We ran PET-OMat-S (machine-learned potential) on sulfur at the nitrogen position (site 3 of 7) in monoclinic ScGa3Al3N7 (scandium gallium aluminum nitride) (Cm) (1-in-21 replacement) and found that its substitution energy E_sub is 1.18 eV.

We ran DFT-HSE06 on Na substituting for Pb (site 4 of 4) in Pb7STe6 (P-1) (1 in 14) and found that its substitution energy E_sub is -0.41 eV.